{"formula": "HfZrTiTe3S3", "sg": "#1", "xc": "r2SCAN+D3(BJ)", "mean separation ⟨d⟩ between tellurium and its 3 closest neighbors [Å]": 2.864}
{"formula": "PdNb2S4Te2", "sg": "C2/m", "xc": "r2SCAN+D3(BJ)", "mean separation ⟨d⟩ between tellurium and its 3 closest neighbors [Å]": 2.762}
{"formula": "Sb4S2TeSe3", "sg": "#6", "xc": "r2SCAN+D3(BJ)", "mean separation ⟨d⟩ between tellurium and its 3 closest neighbors [Å]": 2.977, "mean separation ⟨d⟩ between selenium and its 3 closest neighbors [Å]": 2.790}
{"formula": "Hf3STe3Se2", "sg": "#1", "xc": "r2SCAN+D3(BJ)", "mean separation ⟨d⟩ between tellurium and its 3 closest neighbors [Å]": 2.885}
{"formula": "BaMgTeSe", "sg": "Pm", "xc": "DFT-r2SCAN", "mean separation ⟨d⟩ between tellurium and its 3 closest neighbors [Å]": 2.989, "mean separation ⟨d⟩ between selenium and its 3 closest neighbors [Å]": 2.911}
{"formula": "Al2TeSeAt2", "sg": "#2", "xc": "r2SCAN+D3(BJ)", "mean separation ⟨d⟩ between tellurium and its 3 closest neighbors [Å]": 2.671}
{"formula": "TaSn3S5Te3", "sg": "#6", "xc": "r2SCAN+rVV10", "mean separation ⟨d⟩ between tellurium and its 3 closest neighbors [Å]": 2.901}
{"formula": "As2TeSeCl2", "sg": "#2", "xc": "rVV10", "mean separation ⟨d⟩ between tellurium and its 3 closest neighbors [Å]": 2.788}
{"formula": "Ag2In2Zr2TeSe5", "sg": "Pm", "xc": "DFT-r2SCAN", "mean separation ⟨d⟩ between tellurium and its 3 closest neighbors [Å]": 2.969, "mean separation ⟨d⟩ between selenium and its 3 closest neighbors [Å]": 2.702}
{"formula": "WMo2STe5", "sg": "#8", "xc": "r2SCAN+rVV10", "mean separation ⟨d⟩ between tellurium and its 3 closest neighbors [Å]": 2.718}
{"formula": "Hf2SnSTeSe4", "sg": "P1", "xc": "rVV10", "mean separation ⟨d⟩ between tellurium and its 3 closest neighbors [Å]": 3.006}
{"formula": "Fr2Rb2Ag4Te3Se", "sg": "Cm", "xc": "DFT-r2SCAN", "mean separation ⟨d⟩ between tellurium and its 3 closest neighbors [Å]": 2.779, "mean separation ⟨d⟩ between selenium and its 3 closest neighbors [Å]": 2.695}